Task: estimate the LDA result for TiMoC(11-20) surface in P3m1 (d_slab = 6.0 Å) (remark: doubtful: it includes the strain energy of another functional's geometry).
Answer: E_surf 3.5 J m-2